{"formula": "CoCr3Ir12", "sg": "P4/mmm, No. 123", "xc": "r2SCAN + spin-orbit coupling", "magnetic anisotropy constant [MJ/m³]": -4.80, "magnetic anisotropy energy [meV per magnetic atom]": -1.6, "spin magnetisation [T]": 0.08}
{"formula": "BaCuSb2", "sg": "Cmcm, No. 63", "xc": "r2SCAN+rVV10", "interband ε2 (0.5 eV)": 25, "interband ε2 (0.75 eV)": 10, "interband ε2 (1 eV)": 9.9, "interband ε2 (1.25 eV)": 10, "interband ε2 (1.5 eV)": 12, "interband ε2 (2 eV)": 11}
{"formula": "Sc2Rh5BeB2", "sg": "P4/mbm", "xc": "r2SCAN meta-GGA", "nearest neighbours (Rh–B) [Å]": 2.17, "nearest neighbours (Rh–Be) [Å]": 2.51, "nearest neighbours (Sc–B) [Å]": 2.55}
{"formula": "AgCdInS3", "sg": "Cm", "xc": "r2SCAN+rVV10", "shear modulus [GPa]": 13.7, "Young's modulus [GPa]": 38.4, "Poisson ratio": 0.40, "density [g/cm³]": 4.86, "hydrostatic bulk modulus [GPa]": 61.8, "universal anisotropy index": 1.6}
{"formula": "SrNiRhAl5", "sg": "Imm2", "xc": "r2SCAN meta-GGA", "interband ε2 (0.5 eV)": 69, "interband ε2 (0.75 eV)": 41, "interband ε2 (1 eV)": 40, "interband ε2 (1.25 eV)": 29, "interband ε2 (1.5 eV)": 19, "interband ε2 (2 eV)": 13}
{"formula": "Ag3LaMg9", "sg": "C2/m, No. 12", "xc": "r2SCAN meta-GGA", "absorption of a small sphere in water (400 to 700 nm) [μm²/μm³]": 17, "absorption of a small sphere in water (700 to 1350 nm) [μm²/μm³]": 3.7}
{"formula": "AtBrGa", "sg": "P1, No. 1", "xc": "r2SCAN+rVV10", "band centre from the valence band top (filled shells, Br 4p) [eV]": -2.54}
{"formula": "BaCuPaS4", "sg": "P21/m, No. 11", "xc": "r2SCAN shifted to the HSE06 gap", "refractive index at 589 nm (along b)": 2.98, "refractive index at 589 nm (at 42° from c)": 3.15, "refractive index at 589 nm (at 23° from a)": 3.53}
{"formula": "BaFO2", "sg": "Cm, No. 8", "xc": "r2SCAN meta-GGA", "elastic constant (C44) [GPa]": 3.1, "elastic constant (C55) [GPa]": 9.9, "elastic constant (C66) [GPa]": 11.0, "elastic constant (C15) [GPa]": -4.3, "elastic constant (C25) [GPa]": 11.1, "elastic constant (C35) [GPa]": -1.2}
{"formula": "Ba2KO12Os3", "sg": "R-3m, No. 166", "xc": "r2SCAN meta-GGA", "quadrupole coupling size (Ba) [MHz]": 32.3, "highest NQR line (Ba) [MHz]": 16.2}
{"formula": "ClFLi", "sg": "P-1, No. 2", "xc": "r2SCAN+rVV10", "energy above hull [meV/atom]": 108, "cohesive energy [eV/atom]": 3.37, "density [g/cm³]": 2.08}
{"formula": "Cl10PU", "sg": "P-1, No. 2", "xc": "r2SCAN+rVV10", "formation energy [eV per atom]": -1.48}